First-principles data

We ran DFT-r2SCAN on the (112) surface of SrPtIn (space group Pnma) and found that its adsorption energy of whole N2 in r2SCAN is -0.19 eV.